Simulation summary

Within PBEsol on r2SCAN geometries, the intrinsic stacking fault on (111) in GaAs (F-43m) is found to have a step in an electron's potential energy across the fault (going towards the cation face) of -0.004 eV.